Calculations on CaLa3Ti4O12 [Pm, No. 6] with PBEsol+U yield a wavenumber of the most intense infrared band of 342 1/cm, an absolute infrared intensity of the most intense band of 1860 km/mol, a total intensity of the IR-active modes of 23587 km/mol and a maximum polar LO phonon wavenumber of 698 1/cm. Calculations on Ca3Si8P14 [P21/c, No. 14] with DFT-r2SCAN yield a wavenumber of the most intense infrared band of 488 1/cm, an absolute infrared intensity of the most intense band of 821 km/mol, a total intensity of the IR-active modes of 8435 km/mol and a maximum polar LO phonon wavenumber of 525 1/cm. Calculations on FeInTeO6 [P42nm] with r2SCAN+U and HSE06 yield a wavenumber of the most intense infrared band of 439 1/cm, an absolute infrared intensity of the most intense band of 2004 km/mol, a total intensity of the IR-active modes of 7813 km/mol and a maximum polar LO phonon wavenumber of 765 1/cm. With r2SCAN and HSE06, we obtain for EuHBr [P4/nmm] a wavenumber of the most intense infrared band of 782 1/cm, an absolute infrared intensity of the most intense band of 1822 km/mol, a total intensity of the IR-active modes of 2725 km/mol and a maximum polar LO phonon wavenumber of 1012 1/cm.